Computed values

Calculations on cubic LuPd(100)/cubic CaO(100) with r2SCAN+rVV10 yield a shortest distance across the interface of 2.35 Å and an interface dipole Δ of 3.72 eV.
With r2SCAN+rVV10, we obtain for rhombohedral CaCO3(10-11)/trigonal GeO2(10-10) a shortest distance across the interface of 1.81 Å.
With r2SCAN+rVV10, we obtain for cubic ZnGa2O4(100)/cubic InP(100), coincidence cell 2 a shortest distance across the interface of 2.14 Å and an interface dipole Δ of 0.00304 eV.
With r2SCAN+rVV10, we obtain for fcc Al(100)/tetragonal CaHCl(001) a shortest distance across the interface of 3.59 Å and an interface dipole Δ of 0.198 eV.
Calculations on β-Mo2N(001)/trigonal BaMg2P2(10-11) with r2SCAN+rVV10 yield a shortest distance across the interface of 2.10 Å and an interface dipole Δ of 1.21 eV.
With r2SCAN+rVV10, we obtain for TiSi2(111) (Fddd)/rhombohedral InF3(01-12) a shortest distance across the interface of 1.71 Å and an interface dipole Δ of -0.486 eV.
With r2SCAN+rVV10, we obtain for Im-3m Mo(110) on Fd-3m MgAl2O4(110) a shortest distance across the interface of 2.18 Å and an interface dipole Δ of 0.700 eV.
With r2SCAN+rVV10, we obtain for C15 PrMg2(110)/cubic ZnS(110) a shortest distance across the interface of 2.46 Å and an interface dipole Δ of -1.35 eV.
Calculations on P42/mnm RuO2(100) on P4/nmm WO3(001) with r2SCAN+rVV10 yield a shortest distance across the interface of 1.90 Å and an interface dipole Δ of -0.894 eV.
Calculations on I-4 Ni3P(100) on Pm-3m SrTiO3(100) with r2SCAN+rVV10 yield a shortest distance across the interface of 1.88 Å and an interface dipole Δ of 0.476 eV.
Calculations on rutile IrO2(110)/cubic RbCl(100) with r2SCAN+rVV10 yield a shortest distance across the interface of 2.38 Å and an interface dipole Δ of 2.29 eV.
With r2SCAN+rVV10, we obtain for marcasite-type CuSe2(010)/orthorhombic AlGaN2(100) [wurtzite (11-20)], coincidence cell 2 a shortest distance across the interface of 2.06 Å and an interface dipole Δ of 0.0906 eV.
With r2SCAN+rVV10, we obtain for sulvanite-type Cu3TaTe4(110)/cubic C(110) a shortest distance across the interface of 1.99 Å.
Calculations on rhombohedral CaSnF6(01-12)/6H SiC(0001)B with r2SCAN+rVV10 yield a shortest distance across the interface of 1.81 Å.
With r2SCAN+rVV10, we obtain for P-3m1 Ag2F(01-11) on Fm-3m NaCl(100) a shortest distance across the interface of 2.23 Å and an interface dipole Δ of 0.665 eV.
With r2SCAN+rVV10, we obtain for fcc Pt(110)/orthorhombic PbBr2(001), coincidence cell 2 a shortest distance across the interface of 2.44 Å and an interface dipole Δ of 0.526 eV.
With r2SCAN+rVV10, we obtain for fcc Al(111)/trigonal MgCl2(0001) a shortest distance across the interface of 3.61 Å and an interface dipole Δ of 0.250 eV.
Calculations on rock-salt NdTe(100)/SiC(110) (F-43m) with r2SCAN+rVV10 yield a shortest distance across the interface of 2.47 Å and an interface dipole Δ of -2.24 eV.
With r2SCAN+rVV10, we obtain for fcc Ag(100)/trigonal La2O2S(0001) a shortest distance across the interface of 2.38 Å and an interface dipole Δ of 1.02 eV.
With r2SCAN+rVV10, we obtain for D022 NbGa3(001)/cubic SrO(100), coincidence cell 2 a shortest distance across the interface of 2.47 Å and an interface dipole Δ of 3.10 eV.
Calculations on Fm-3m Al(111) on Fd-3m Si(111) with r2SCAN+rVV10 yield a shortest distance across the interface of 2.50 Å and an interface dipole Δ of -0.576 eV.
Calculations on Fm-3m Cu(111) on P-3m1 La2O3(0001) with r2SCAN+rVV10 yield a shortest distance across the interface of 2.15 Å and an interface dipole Δ of 1.85 eV.
Calculations on Pm-3m FeRh(100) on Fm-3m CaSe(100) with r2SCAN+rVV10 yield a shortest distance across the interface of 2.75 Å and an interface dipole Δ of 1.51 eV.
With r2SCAN+rVV10, we obtain for Pm-3m FeCo(110) on F-43m ZnSe(110) a shortest distance across the interface of 2.33 Å and an interface dipole Δ of 0.827 eV.
Calculations on fcc Ag(111)/antifluorite Na2Te(111) with r2SCAN+rVV10 yield a shortest distance across the interface of 2.95 Å and an interface dipole Δ of 1.97 eV.
Calculations on Fm-3m ErSb(100) on Fm-3m SrS(100) with r2SCAN+rVV10 yield a shortest distance across the interface of 2.91 Å and an interface dipole Δ of 1.98 eV.
With r2SCAN+rVV10, we obtain for hexagonal NiAs(10-10)/tetragonal InGaP2(100) [zincblende (110)] a shortest distance across the interface of 2.32 Å and an interface dipole Δ of 0.351 eV.
Calculations on rhombohedral LaAlO3(01-12)/orthorhombic SrBi2Ta2O9(100) with r2SCAN+rVV10 yield a shortest distance across the interface of 2.13 Å.
Calculations on tetragonal InPS4(100)/cubic SiC2N4(111) with r2SCAN+rVV10 yield a shortest distance across the interface of 1.71 Å.
With r2SCAN+rVV10, we obtain for Fm-3m Cu(111) on P42/mnm ZnF2(110) a shortest distance across the interface of 2.01 Å and an interface dipole Δ of -0.942 eV.
Calculations on F-43m ZnTe(111)B on R-3m B(10-11) with r2SCAN+rVV10 yield a shortest distance across the interface of 2.01 Å and an interface dipole Δ of 0.133 eV.
Calculations on tetragonal MoO2(001)/trigonal SrZn2P2(0001) with r2SCAN+rVV10 yield a shortest distance across the interface of 1.95 Å and an interface dipole Δ of -0.438 eV.